Computed values

- AuIn5Te8(001) in C2, outermost layer a half layer of InTe2, subsurface Te: r2SCAN+rVV10 mean surface energy 0.51 J/m², mean tensile surface stress averaged over directions 0.3 N/m
- Zr6FeAl2 in P-62m, (11-20) surface, ending in Zr over 2 Zr and, on the other side, ending in 2 Zr over FeAl2: r2SCAN mean surface energy 1.70 J/m², mean tensile surface stress averaged over directions 1.0 N/m
- CaNi5 in P6/mmm, (10-11) surface, ending in CaNi2 over Ni and, on the other side, ending in Ni over Ni and Ni: r2SCAN mean surface energy 1.90 J/m², mean tensile surface stress averaged over directions 1.7 N/m
- niobium monosulfide (NbS) in P-6m2, (0001) facet, outermost layer Nb, subsurface S and, on the other side, outermost layer S, subsurface Nb: r2SCAN mean surface energy 1.32 J/m², mean tensile surface stress averaged over directions 1.6 N/m
- Sr14Al8Ge3(10-11) in R-3, outermost layer Sr2Al (out of Sr3Al2), subsurface Al and, on the other side, outermost layer SrAl (out of Sr3Al2), subsurface Al: r2SCAN mean surface energy 0.74 J/m², mean tensile surface stress averaged over directions -0.1 N/m
- V3Mo3Sb2(10-11) in R32, outermost layer V, subsurface VMoSb and, on the other side, outermost layer VMoSb, subsurface Mo: r2SCAN mean surface energy 2.11 J/m², mean tensile surface stress averaged over directions 2.0 N/m
- TbPdIn(11-20) in P-62m, outermost layer 2 In, subsurface 3 Pd and, on the other side, outermost layer In, subsurface 2 Tb: r2SCAN mean surface energy 1.29 J/m², mean tensile surface stress averaged over directions 1.0 N/m
- Mg23Al30(0001) in R-3, outermost layer Mg, subsurface 3 Al and, on the other side, outermost layer 3 Al, subsurface 6 Mg: r2SCAN mean surface energy 0.81 J/m², mean tensile surface stress averaged over directions 1.0 N/m
- ordered AgInTe0.5S1.5(20-1) in C2, outermost layer Ag, subsurface S and, on the other side, outermost layer S, subsurface In: r2SCAN+rVV10 mean surface energy 0.48 J/m², mean tensile surface stress averaged over directions 0.0 N/m
- ordered GeTe0.75Se0.25(10-14) in R3m, outermost layer a half layer of Te, subsurface 2 Ge and, on the other side, outermost layer a half layer of Te, subsurface Se: r2SCAN+rVV10 mean surface energy 0.38 J/m², mean tensile surface stress averaged over directions 0.3 N/m
- NiGaV3Se8 in R3m, (0001) surface, ending in Ni over 3 Se and, on the other side, ending in Ga over Se: r2SCAN mean surface energy 0.35 J/m², mean tensile surface stress averaged over directions 0.0 N/m
- Zr8Pd3Zn(100) in P4/mmm, outermost layer a half layer of Zr4Pd2, subsurface Zr4PdZn: r2SCAN mean surface energy 2.00 J/m², mean tensile surface stress averaged over directions 1.9 N/m
- SrTiPt2Al(101) in I-4m2, outermost layer Ti, subsurface Pt and, on the other side, outermost layer Sr, subsurface Al: r2SCAN mean surface energy 1.39 J/m², mean tensile surface stress averaged over directions 1.4 N/m
- ordered Mg0.5Cd0.5SnP2(001) in I-4, outermost layer a half layer of CdSn, subsurface 2 P: r2SCAN+rVV10 mean surface energy 0.96 J/m², filled surface states above valence top 0.15 eV, empty surface states below conduction bottom 0.66 eV, mean tensile surface stress averaged over directions 0.8 N/m
- LaCr2Al20(100) in Fd-3m, outermost layer a half layer of Al, subsurface Al and, on the other side, outermost layer a half layer of Al, subsurface 2 Al: r2SCAN mean surface energy 1.12 J/m², mean tensile surface stress averaged over directions 1.1 N/m
- Mn4GaAlC2 in P-6m2, (10-10) surface, ending in Ga (out of Mn2Ga) over 2 Mn (out of Mn2Al) and 2 C and, on the other side, ending in Al (out of Mn2Al) over 2 Mn (out of Mn2Ga) and 2 C: r2SCAN mean surface energy 1.58 J/m², mean tensile surface stress averaged over directions 1.3 N/m